crystal & system & method & remark & segregation energy from substitutional solution in bulk rhodium (negative when the solute is bound) [eV] \\
\hline
Cu at the Σ9 (221)[1-10] symmetric tilt grain boundary in fcc Rh & substituting for Rh 2.4 Å from the boundary plane, one solute atom per 0.87 nm² & DFT (r2SCAN) & this method missed its lab check & -0.08 \\